DFT results

cobalt–rubidium neutral-atom pair in isolation, head-on approach along the lowest potential curve found, at the stated c.m. energy; scalar-relativistic LDA (remark: not checked against measurements); distance of closest approach at 1000 eV 0.581 Å; distance of closest approach at 3000 eV 0.4033 Å
calcium–ruthenium neutral-atom pair in isolation, head-on approach along the lowest potential curve found, at the stated c.m. energy; scalar-relativistic MP2 (remark: not checked against measurements; far from CCSD(T), as second order isn't enough); distance of closest approach at 1 eV 1.633 Å; distance of closest approach at 3 eV 1.561 Å; distance of closest approach at 10 eV 1.427 Å
an isolated pair of neutral As and Xe atoms, lowest electronic state found, head-on collision, by centre-of-mass energy; scalar-relativistic LDA (remark: not checked against measurements); distance of closest approach at 1000 eV 0.671 Å; distance of closest approach at 3000 eV 0.473 Å
palladium–tin neutral-atom pair in isolation, head-on approach along the lowest potential curve found, at the stated c.m. energy; scalar-relativistic LDA (remark: not checked against measurements); distance of closest approach at 1000 eV 0.710 Å; distance of closest approach at 3000 eV 0.514 Å
nickel–zirconium neutral-atom pair in isolation, head-on approach along the lowest potential curve found, at the stated c.m. energy; scalar-relativistic ωB97M-V (remark: not checked against measurements); distance of closest approach at 1 eV 1.690 Å; distance of closest approach at 3 eV 1.596 Å; distance of closest approach at 10 eV 1.431 Å; distance of closest approach at 30 eV 1.240 Å; distance of closest approach at 100 eV 1.007 Å; distance of closest approach at 300 eV 0.800 Å
helium–silver neutral-atom pair in isolation, head-on approach along the lowest potential curve found, at the stated c.m. energy; scalar-relativistic PBE0 (remark: not checked against measurements); distance of closest approach at 1 eV 1.741 Å; distance of closest approach at 3 eV 1.418 Å; distance of closest approach at 10 eV 1.128 Å; distance of closest approach at 30 eV 0.883 Å; distance of closest approach at 100 eV 0.632 Å; distance of closest approach at 300 eV 0.4438 Å
sulfur–gold neutral-atom pair in isolation, head-on approach along the lowest potential curve found, at the stated c.m. energy; scalar-relativistic CCSD(T) (remark: not checked against measurements); distance of closest approach at 1 eV 1.735 Å; distance of closest approach at 3 eV 1.662 Å; distance of closest approach at 10 eV 1.510 Å; distance of closest approach at 30 eV 1.311 Å; distance of closest approach at 100 eV 1.061 Å; distance of closest approach at 300 eV 0.836 Å
lithium–germanium neutral-atom pair in isolation, head-on approach along the lowest potential curve found, at the stated c.m. energy; scalar-relativistic ωB97M-V (remark: not checked against measurements); distance of closest approach at 1000 eV 0.2718 Å; distance of closest approach at 3000 eV 0.1616 Å
aluminum–antimony neutral-atom pair in isolation, head-on approach along the lowest potential curve found, at the stated c.m. energy; scalar-relativistic CCSD(T) (remark: not checked against measurements); distance of closest approach at 1000 eV 0.541 Å
phosphorus–chlorine neutral-atom pair in isolation, head-on approach along the lowest potential curve found, at the stated c.m. energy; scalar-relativistic PBE0 (remark: not checked against measurements); distance of closest approach at 1 eV 1.552 Å; distance of closest approach at 3 eV 1.492 Å; distance of closest approach at 10 eV 1.362 Å; distance of closest approach at 30 eV 1.181 Å; distance of closest approach at 100 eV 0.924 Å; distance of closest approach at 300 eV 0.651 Å
boron–xenon neutral-atom pair in isolation, head-on approach along the lowest potential curve found, at the stated c.m. energy; scalar-relativistic MP2 (remark: not checked against measurements); distance of closest approach at 3000 eV 0.2592 Å
an isolated pair of neutral Kr and Os atoms, lowest electronic state found, head-on collision, by centre-of-mass energy; scalar-relativistic MP2 (remark: not checked against measurements; lacks spin-orbit coupling, which matters here); distance of closest approach at 1 eV 2.372 Å; distance of closest approach at 10 eV 1.722 Å; distance of closest approach at 30 eV 1.460 Å; distance of closest approach at 100 eV 1.180 Å